DFT results

DFT-PBEsol gives rock-salt BaO with 4 Ca for Ba in 16 formula units (one quasi-random cell, stress-free, space group P1, pseudocubic axes a ≤ b ≤ c) (remark: not checked against measurements; includes local shifts around the defects) a polar displacement parallel to a averaged over barium sites of 0.036 Å, an average polar displacement of Ba along b of 0.048 Å and an average polar displacement of Ba along c of 0.160 Å.